With DFT-r2SCAN, we obtain for silver pyrosulfate (P1̄) an elastic modulus c11 of 78.2 GPa, an elastic modulus c12 of 47.2 GPa, an elastic modulus c13 of 23.2 GPa, an elastic modulus c22 of 78.6 GPa, an elastic modulus c23 of 34.7 GPa and an elastic modulus c33 of 50.7 GPa.

With DFT-r2SCAN, we obtain for Ni₂Pt₆W (C2/m) an electron occupation of the 5d subshell per tungsten atom of 4.8, a normalized first moment of the occupied W 5d projected density of states about E_F of -3.98 eV, an electron occupation of the 3d subshell per nickel atom of 8.8, a normalized first moment of the occupied Ni 3d projected density of states about E_F of -1.62 eV, an electron occupation of the 5d subshell per platinum atom of 8.9 and a normalized first moment of the occupied Pt 5d projected density of states about E_F of -3.93 eV.

With r2SCAN+U, we obtain for Li₆Mn₅O₁₀ (Cm) a formation enthalpy of -2.08 eV/atom.

Calculations on Au₆CuSnSr₂ (C2/m) with DFT-r2SCAN yield a DOS at the Fermi level of 0.33 per eV per atom.

Calculations on Au₄Ti (I4/m) with DFT-r2SCAN yield a product of resistivity and electron mean free path along the least favourable axis of 47.6 ×10⁻¹⁶ Ω m².

With r2SCAN+U, we obtain for CeF₈Na₂Ni (P1̄) a theoretical E_g of 1.63 eV.

Calculations on CCoZr (P6̄2m) with DFT-r2SCAN yield a logarithmic volume derivative of the magnetic moment of 1.28 and a modulus of hydrostatic compression of 235 GPa.

Calculations on CaZnMn(AsO₄)₂(OH)·H₂O (P1) with r2SCAN+U yield a largest sphere-integrated spin magnetic moment of 3.34 μ_B.

With DFT-r2SCAN, we obtain for Rb2PO3F (Pnma) a K_0 of 29 GPa.

With r2SCAN+U+rVV10, we obtain for Cl₆CsKV (Cm) an electron occupation of the 3p subshell per chlorine atom of 5.5 and an occupied Cl 3p band center relative to the valence band maximum of -2.00 eV.

Calculations on Cs₂K₂O₆Pu (C2/m) with r2SCAN shifted to the HSE06 gap yield a zero-frequency electronic refractive index of 1.83, a high-frequency dielectric constant ε_∞ of 3.36, a refractive index n (λ = 589 nm) of 1.90, a long-wavelength Δn of 0.026, a birefringence at 589 nm of 0.031 and a direct optical absorption onset E_onset at 1 μm⁻¹ of 3.80 eV.

Calculations on KLaSeTe (R3m) with r2SCAN+rVV10 yield a shortest La–Se distance of 3.04 Å, a shortest La–Te distance of 3.22 Å and a shortest K–Se distance of 3.38 Å.

With DFT-r2SCAN, we obtain for silver hexafluoroantimonate (Fm3̄m) a main component V_zz of the EFG tensor at Ag of 0.00 ×10²¹ V/m², a main component V_zz of the EFG tensor at Sb of 0.00 ×10²¹ V/m², a main component V_zz of the EFG tensor at F of 17.2 ×10²¹ V/m² and an asymmetry parameter η of the F EFG tensor of 0.00.

With r2SCAN+U, we obtain for CuO₆RaSi₂ (I4/mmm) a largest sphere-integrated spin magnetic moment of 0.70 μ_B.

With DFT-r2SCAN, we obtain for LaPt10Bi (Pmmm) a reflectance (λ = 450 nm) of 59 %, a reflectance (λ = 550 nm) of 61 %, a reflectance (λ = 633 nm) of 63 % and a reflectance (λ = 650 nm) of 64 %.

With DFT-r2SCAN, we obtain for Au₄NbTi (P4/mmm) a formation enthalpy of -0.26 eV/atom.